Calculated properties

## a-InGaZnO4 obtained at a quenching rate of 3 K ps⁻¹, In atom (bonded to 5 O at 2.08 to 2.24 Å), defect-free quenched configuration #1
LAK on r²SCAN geometries results
remark: such values missed their lab check, which had only other elements; a learned potential made the glass
quadrupole coupling C_Q of ¹¹⁵In: 398 MHz